Computed values

We ran DFT (r2SCAN) on HfZrGe4 in Amm2 and found that its resistivity times mean free path along worst axis is 50.2 ×10⁻¹⁶ Ω m².

We ran DFT (r2SCAN) on LaNiPtAl2 in P4/nmm and found that its resistivity times mean free path along worst axis is 29.3 ×10⁻¹⁶ Ω m².

We ran DFT (r2SCAN) on Ti2MnCo9 in R3m and found that its resistivity times mean free path along worst axis is 26.4 ×10⁻¹⁶ Ω m² and its spin polarisation of current is 44 %.

We ran DFT (r2SCAN) on Rh3Se8 in R-3 and found that its resistivity times mean free path along worst axis is 143 ×10⁻¹⁶ Ω m².

We ran DFT (r2SCAN) on LaRuSn intermetallic in No. 12 and found that its resistivity times mean free path along worst axis is 46.3 ×10⁻¹⁶ Ω m².

When Y$_2$FeRu$_3$ intermetallic in No. 166 is calculated with DFT (r2SCAN), the resistivity times mean free path along worst axis is 19.5 ×10⁻¹⁶ Ω m² and the spin polarisation of current is 5 %.

When the tantalum tungsten telluride TaWTe$_4$ in No. 31 is calculated with r2SCAN+rVV10, the resistivity times mean free path along worst axis is 100 ×10⁻¹⁶ Ω m².

We ran DFT (r2SCAN) on Ba2Sr3Zn4 in P21/c and found that its resistivity times mean free path along worst axis is 47.2 ×10⁻¹⁶ Ω m².

We ran DFT (r2SCAN) on Rh3PtB2 in Pm and found that its resistivity times mean free path along worst axis is 13.6 ×10⁻¹⁶ Ω m².

When Pd$_3$Zn intermetallic in No. 139 is calculated with DFT (r2SCAN), the resistivity times mean free path along worst axis is 20.1 ×10⁻¹⁶ Ω m².

When Y3Mg3Ir2Al in P-62m is calculated with DFT (r2SCAN), the resistivity times mean free path along worst axis is 32.0 ×10⁻¹⁶ Ω m².

When Ba$_5$Pd$_2$Zn$_5$ intermetallic in No. 12 is calculated with DFT (r2SCAN), the resistivity times mean free path along worst axis is 31.4 ×10⁻¹⁶ Ω m².